Calculated properties

[DFT-LDA] trigonal YI3 [P-31m, no. 162]: computed min. direct gap = 2.606 eV
[SevenNet-0 (machine-learned potential)] tetragonal Nb2TiN3 [I4/mmm, no. 139]: arithmetic mean of the Voigt and Reuss shear moduli = 102.8 GPa, isotropic Young's modulus in the Voigt–Reuss–Hill (VRH) scheme = 275.1 GPa, elastic stiffness coefficient c11 = 374.9 GPa, elastic stiffness coefficient c12 = 252.8 GPa, elastic stiffness coefficient c13 = 206.2 GPa, elastic stiffness coefficient c33 = 464.6 GPa
[PBE+D3(BJ)] hexagonal ordered W0.5Mo0.5SSe [P-6m2, no. 187], +3% biaxial strain parallel to (0001): strain energy = 24.79 meV atom⁻¹, average in-plane stress (tensile positive) = 6.943 GPa
[GGA-PBE] CuAu-ordered GaAs0.5P0.5 [P-4m2, no. 115], +1% biaxial strain parallel to (001) (remark: doubtful): average high-frequency dielectric constant = 13.34, directionally averaged long-wavelength refractive index = 3.652
[GFN1-xTB (tight binding)] GeSi5N8 [R-3m], +0.75% biaxial strain in the (0001) plane: strain energy = 1.744 meV atom⁻¹, average in-plane stress (tensile positive) = 3.959 GPa
[GGA-PBE] rhombohedral ordered K0.5Li0.5TaO3 [R3, no. 146], +2.4% biaxial strain parallel to (0001): hole effective mass (harmonic mean over directions) = 1.649 m₀, average in-plane stress (tensile positive) = 6.984 GPa
[GGA-PBEsol] monoclinic Cu2H2OS [Pm, no. 6], +0.8% biaxial strain parallel to (001): computed VBM–CBM gap = 0.00 eV
[GGA-PBEsol] monoclinic Hf2VN3 [P2/m, no. 10], -1.2% biaxial strain parallel to (001): density of electronic states g(E) within roughly 0.4 eV on either side of the Fermi level = 0.435 states/eV per atom, degree of spin polarisation around EF = 15.83 %, max. atomic spin moment ms = 1.083 μB, strain energy = 4.377 meV atom⁻¹, average in-plane stress (tensile positive) = -5.601 GPa
[MACE-MPA-0+D3(BJ) (machine-learned potential)] trigonal PbSiN2 [P3m1, no. 156], -1% biaxial strain parallel to (0001): mean atomic volume = 15.7 Å^3/atom
[r²SCAN] rhombohedral ordered ZnS0.5Te0.5 [R3m, no. 160], +1.5% uniaxial strain parallel to [0001]: strain energy = 1.503 meV atom⁻¹, stress along the uniaxial loading direction (positive for tension) = 1.542 GPa
[GGA-PBEsol] monoclinic ordered AlP0.25As0.5Sb0.25 [Pm, no. 6]: hole effective mass (harmonic mean over directions) = 0.360 m₀
[DFT-LDA] TmAgGe [P-62m], -1.5% biaxial strain in the (0001) plane: magnetic moment = 0.49 μ_B/atom
[GGA-PBE] MgZn2O3 [Cmc21]: me* = 0.23 m₀
[HSE] orthorhombic CaPbSn2O6 [Pmm2, no. 25], fixed CaPbZr2O6 cell: computed VBM–CBM gap = 2.25 eV
[WC] rhombohedral RbAsF6 [R-3, no. 148], -0.8% uniaxial strain parallel to [0001]: computed VBM–CBM gap = 5.12 eV
[GGA-PBE] triclinic OsFe2Si2P10 [P-1, no. 2]: mean atomic volume = 15.1 Å^3/atom
[PBE+U] Lu3CoO6 [Cmc21]: length of lattice vector a = 8.677 Å, unit cell dimension b = 10.85 Å, c-axis lattice parameter = 5.322 Å
[r²SCAN] tetragonal Sr2NbTiO6 [I4/m, no. 87]: density of electronic states g(E) within roughly 0.2 eV on either side of the Fermi level = 0.220 states/eV per atom
[GGA-PBE] Ti3SiO8 [C2/m] (remark: without LO-TO splitting): highest-frequency Γ mode without LO–TO splitting = 794 cm-1
[DFT-LDA] vacancy-ordered double perovskite Cs2PdBr6 [Fm-3m]: mean atomic volume = 30.0 Å^3/atom
[r²SCAN] rhombohedral LuYSc2O6 [R32, no. 155]: hole effective mass (harmonic mean over directions) = 0.788 m₀
[optB88-vdW] trigonal ordered Hf0.25Zr0.25Ti0.5S2 [P3m1, no. 156], +4.5% biaxial strain parallel to (0001): computed VBM–CBM gap = 0.15 eV
[SevenNet-0 (machine-learned potential)] cubic MnGa4 [Im-3m, no. 229], +1.5% uniaxial strain parallel to [111]: mean atomic volume = 17.7 Å^3/atom
[GLLB-SC] trigonal PbZnSSe [P3m1, no. 156]: hole effective mass (harmonic mean over directions) = 0.385 m₀
[GGA-PBE] monoclinic ordered In0.25Ga0.25Al0.5N [Pm, no. 6], +1% biaxial strain parallel to (001): hole effective mass (harmonic mean over directions) = 0.539 m₀, strain energy = 2.365 meV atom⁻¹, average in-plane stress (tensile positive) = 3.197 GPa
[MACE-MPA-0 (machine-learned potential)] cubic AgTe3 [Im-3m, no. 229], +1.5% uniaxial strain parallel to [111]: strain energy = 0.641 meV atom⁻¹, stress along the uniaxial loading direction (positive for tension) = 0.480 GPa
[GGA-PBE] tetragonal Pb2TiSnO6 [P4/mmm, no. 123], 5 GPa: volume change = -2.917 %
[r²SCAN] orthorhombic ordered Cd0.5Zn0.5S0.5Se0.5 [Pmm2, no. 25]: calculated density = 5.010 g/cm^3, mean nearest-neighbor separation = 2.436 Å, length of lattice vector a = 4.027 Å, unit cell dimension b = 4.078 Å, c-axis lattice parameter = 5.830 Å, average distance from the Zn site to its 4 nearest neighbors = 2.415 Å
[HSE06@PBE] monoclinic InGa2Al3N6 [Cm, no. 8], 4 GPa: computed VBM–CBM gap = 3.27 eV
[rigid-ion Morse (force field)] rhombohedral Mg4Zn3O7 [R3m, no. 160]: elastic-constant Debye temperature TD = 711.2 K
[PBE+D3(BJ)] triclinic ordered Sb2Se1.5Te1.5 [P-1, no. 2] (remark: doubtful: it relaxed to a cell whose proportions differ from the given one's by over 8%): arithmetic mean of the Voigt and Reuss shear moduli = 24.45 GPa, isotropic Young's modulus in the Voigt–Reuss–Hill (VRH) scheme = 60.71 GPa, ν (Hill average) = 0.241, isotropic aggregate VP = 3.361 km/s, transverse wave speed cT in a polycrystalline solid = 1.962 km/s, elastic-constant Debye temperature TD = 211.0 K
[GGA-PBEsol] orthorhombic CrMnSb2 [Pnnm, no. 58], fixed CrMnAs2 cell: mean nearest-neighbor separation = 2.466 Å, average distance from the Sb site to its 6 nearest neighbors = 2.471 Å